Simulation summary

With r2SCAN+rVV10, we obtain for an N atom (in C4H15HfN4; bonded to 2 H and N; accepting an H bond from N) of the adsorbed product of the step N-Hf(NMe2)3* + N2H4 → N-Hf(NMe2)2(NHNH2)* + HNMe2 (earlier: Hf(NMe2)4 binds at N-H and loses NMe2 as HNMe2) on NH₂/NH-terminated β-Si₃N₄(0001) with 6.0 NH₂ nm⁻² and 6.0 NH nm⁻² (coverage 0.67 per nm²) (remark: the product may have lower forms) a length of the N–H bond of 1.02 Å, a N-N bond distance of 1.43 Å, a length of the hydrogen bond accepted from nitrogen, measured between H and the acceptor of 1.94 Å and a height h above the top non-H atom of the adsorbate-free slab of 1.7 Å.